Simulation summary

Q: What does r2SCAN give for an interstitial F atom (Fᵢ) in CuAl (C2/m) (displacing one copper atom from its site, cell setting with β = 125°) (remark: not checked against measurements; a lower pair with a displaced host atom isn't counted)?
A: The ΔEf relative to the most stable F site (Cu-rich limit set by E_f = 0 for a native defect) is 0.05 eV, the ΔEf relative to the most stable F site (Al-rich limit set by E_f = 0 for a native defect) is 0.51 eV and the relative formation energy of F (most stable site = 0) at chemical potentials midway between the two limits is 0.28 eV.